Simulation summary

Task: estimate the HSE06 result for Ir2CuZn [P4mm] (under uniaxial strain of -0.75% in the [100] direction).
Answer: atomic volume 13.5 Å³/atom

Task: estimate the PET-MAD-S 1.6 (machine-learned potential) result for MoPt3Zn2 [P4/mmm].
Answer: atomic volume 14.5 Å³/atom